{"compound": "tetragonal InYN2", "space_group": "P4/mmm", "method": "rev-vdW-DF2", "ΔH_mix relative to YN (Fm-3m) and InN (Fm-3m) [meV atom⁻¹]": 28.82}